Calculated properties

* Li2BaMg(PO4)2 (P-3, No. 147): HSE volume 11.2 Å³ per atom
* YNO4 (I41/amd, No. 141): r²SCAN energy of formation -1.54 eV per atom
* Na2CoMnO4 (P2/m, No. 10): r²SCAN volume 10.1 Å³ per atom
* Nb2V4ZnAl (Pmmm): r²SCAN density 6.49 g/cm³, cohesive energy 4.65 eV/atom, states at Fermi level 0.66 per eV per atom
* Eu3SnI2 (P-3m1, No. 164): r2SCAN+rVV10 energy of formation -1.17 eV per atom
* Tm3SiN (Cmcm, No. 63): r²SCAN (remark: 4f moments left out) largest atomic moment 0.05 μB, magnetisation 0.02 T, size of the spin polarisation at Fermi level 9 %
* Ti2NbH2 (I4/mmm, No. 139): r2SCAN+D3 density 5.76 g/cm³, energy above competing phases 94 meV/atom, states at Fermi level 0.97 per eV per atom
* ZnBeF4 (I-4, No. 82): r2SCAN+rVV10 net moment 0.00 μB per atom